DFT results

| formula | symmetry | system | theory | theoretical bandgap energy [eV] |
|---|---|---|---|---|
| TaRu₂In | P4/mmm, tetragonal | (110) surface, 4.5-Å-thick slab | HSEsol | 0.00 |
| Zr₄Ir₄FeCoNi₂Al₄ | I4̄2m, tetragonal | - | PBEsol+DMFT | 0.00 |